First-principles data

1. Ba2CePuO6 (Fm-3m): r²SCAN highest spin magnetic moment among all atomic sites 4.139 Bohr magnetons
2. Hf4CoP (P4/mcc), -2.25% uniaxial strain along [001], other dimensions held: r²SCAN density of states within about 0.4 eV of the Fermi energy 0.854 states/eV per atom, uniaxial stress (tension positive) -5.546 GPa
3. FeCo3 (Pm-3m): PET-OMat-S (machine-learned potential) volume per atom 11.1 A^3/atom
4. Sc2SbTe (Pmmn): HSE06 computed band gap 0.00 eV
5. Y2PtPd3 (R-3m): LDA density of states within about 0.2 eV of the Fermi energy 0.527 states/eV per atom
6. GeIF3 (Cmc2_1), under an applied pressure of 3 GPa: optB88-vdW computed Eg^dir 2.312 eV
7. NaAuTe2 (C2/m), under biaxial strain of +1% in the (001) plane: SOGGA density of states within about 0.2 eV of the Fermi energy 0.186 states/eV per atom, average vF 8.165 10⁵ m/s, strain energy 1.000 meV per atom, ⟨σ∥⟩ (tension positive) 0.562 GPa
8. SrCaNI (P6_3mc): PBEsol conduction-band effective mass 0.64 mₑ